First-principles data

Calculations on Zr on Al's site next to a vacancy of Al in wurtzite AlN (P63mc) (charge 0, spin 1, about Cs symmetry, nucleus: N with 4 Al at 1.89 to 1.90 Å, 2.89 Å from the atom with the most spin, mean of 2 alike) with PBEsol on HSE06 geometries yield an isotropic ¹⁴N hyperfine coupling a of 1.55 MHz, an axial ¹⁴N hyperfine coupling b (A∥ = a + 2b) of 1.40 MHz, a quadrupole coupling eQVzz/h of ¹⁴N of -0.07 MHz and a net spin on the atom (in its Voronoi cell) of 0.051 electrons.